When Al (space group Fm-3m) (in shear on (111) along [-1-12], other stresses relaxed) is calculated with PBEsol (remark: not checked against measurements; in r2SCAN an instability sets in before the peak), the γ$_{eng}$ at τ$_{peak}$ is 22.7 %.

When the aluminum oxide Al$_{2}$O$_{3}$ (space group R-3c) (corundum-type structure, in shear on (0001) along [1-100], other stresses relaxed) is calculated with RPBE (remark: not checked against measurements), the γ$_{eng}$ at τ$_{peak}$ is 16.3 %.

We ran PBEsol on Ni (space group Fm-3m) (in shear on (001) along [100], other stresses relaxed) (remark: not checked against measurements) and found that its γ$_{eng}$ at τ$_{peak}$ is 12.2 %.

When TaAl3 (space group I4/mmm) (D022 structure, in shear on (010) along [100], other stresses relaxed) is calculated with r2SCAN (remark: not checked against measurements), the γ$_{eng}$ at τ$_{peak}$ is 24.5 %.

We ran PBEsol on NiAl intermetallic (space group Pm-3m) (in shear on (123) along [11-1], other stresses relaxed) (remark: not checked against measurements) and found that its γ$_{eng}$ at τ$_{peak}$ is 28 %.

We ran PBEsol on SiC (space group P63mc) (4H polytype, in shear on (10-10) along [0001], other stresses relaxed) (remark: not checked against measurements) and found that its γ$_{eng}$ at τ$_{peak}$ is 27.1 %.

When Si (space group Fd-3m) (in shear on (001) along [110], other stresses relaxed) is calculated with PBEsol (remark: not checked against measurements), the γ$_{eng}$ at τ$_{peak}$ is 24.5 %.

We ran r2SCAN on the aluminum nitride AlN (space group P6$_{3}$mc) (wurtzite structure, in shear on (0001) along [1-100], other stresses relaxed) (remark: not checked against measurements) and found that its γ$_{eng}$ at τ$_{peak}$ is 28 %.

We ran RPBE on the zirconium boride ZrB$_{2}$ (space group P6/mmm) (AlB2-type structure, in shear on (11-22) along [11-2-3], other stresses relaxed) (remark: not checked against measurements; in r2SCAN an instability sets in before the peak) and found that its γ$_{eng}$ at τ$_{peak}$ is 35 %.

When TaN (space group Fm-3m) (in shear on (111) along [11-2], other stresses relaxed) is calculated with PBEsol (remark: not checked against measurements; in r2SCAN the structure is unstable, or nearly so, even before it's strained; earlier instabilities weren't tested), the γ$_{eng}$ at τ$_{peak}$ is 9.6 %.

When the zirconium nitride ZrN (space group Fm-3m) (in shear on (111) along [11-2], other stresses relaxed) is calculated with PBEsol (remark: not checked against measurements; in r2SCAN an instability sets in before the peak), the γ$_{eng}$ at τ$_{peak}$ is 45.5 %.

We ran r2SCAN on Si$_{3}$N$_{4}$ (space group P6$_{3}$/m) (β-Si3N4-type structure, in shear on (01-10) along [0001], other stresses relaxed) (remark: not checked against measurements) and found that its γ$_{eng}$ at τ$_{peak}$ is 23.8 %.